| Crystal | Symmetry | System | Method | ε∞ used in AMSET |
|---|---|---|---|---|
| Mg₃SeS₂ | P3̄m1 | temperature: 600, bands: hse06, carriers: holes, doping: 19 | perturbation theory (r²SCAN) | 5.2 |
| TiNb₃O₆ | R3̄ | - | perturbation theory (r²SCAN) | 9.4 |
| AlSiS | R3̄m | temperature: 900, bands: hse06, carriers: electrons, doping: 19 | perturbation theory (r²SCAN) | 6.6 |
| Cu2ZnSiTeSe3 | Cm | - | perturbation theory (r²SCAN) | 9.1 |
| SrMg₂P₂ | P3̄m1 | - | perturbation theory (r²SCAN) | 6.8 |
| GdFeO3-type BiRhO₃ | - | - | perturbation theory (r²SCAN) | 12.0 |
| Mg₂CdSe₃ | Cmc2₁ | temperature: 900, bands: hse06, carriers: holes, doping: 19 | perturbation theory (r²SCAN) | 4.8 |
| Zn₃TeSe₂ | Cc | temperature: 900, bands: hse06, carriers: holes, doping: 19 | perturbation theory (r²SCAN) | 7.0 |
| Na₂PdO₂ | Immm | - | perturbation theory (r²SCAN) | 4.2 |
| spinel AgIn₅S₈ | - | - | perturbation theory (r²SCAN) | 7.1 |
| Be2GeSiAs4 | I-4 | - | perturbation theory (r²SCAN) | 10.4 |
| SrGeOSe2 | P212121 | - | perturbation theory (r²SCAN) | 4.8 |
| chalcopyrite BeSnP₂ | - | temperature: 600, bands: hse06, carriers: holes, doping: 19 | perturbation theory (r²SCAN) | 9.8 |
| Cu₂CdGeTeS₃ | Cm | - | perturbation theory (r²SCAN) | 9.5 |
| chalcopyrite CuGaTe₂ | - | temperature: 600, bands: hse06, carriers: holes, doping: 19 | perturbation theory (r²SCAN) | 11.7 |
| Sb₂TeSe₂ | C2/m | - | perturbation theory (r²SCAN) | 19.1 |
| La₃BiO₇ | Cmcm | - | perturbation theory (r²SCAN) | 4.6 |
| Cd3Te2S | P3m1 | - | perturbation theory (r²SCAN) | 7.2 |
| Bi₂Se₂S | R3̄m | - | perturbation theory (r²SCAN) | 14.2 |
| BeGeP₂ | I4̄2d | temperature: 300, bands: hse06, carriers: holes, doping: 19 | perturbation theory (r²SCAN) | 9.6 |
| TlYP₂Se₆ | P2₁ | - | perturbation theory (r²SCAN) | 7.5 |
| Mg₂CdTe₃ | Imm2 | temperature: 600, bands: hse06, carriers: electrons, doping: 19 | perturbation theory (r²SCAN) | 5.6 |
| Ga₄Se₃ | Pnnm | temperature: 300, bands: hse06, carriers: holes, doping: 19 | perturbation theory (r²SCAN) | 11.8 |
| Na₂CdSnS₄ | I4̄ | - | perturbation theory (r²SCAN) | 4.2 |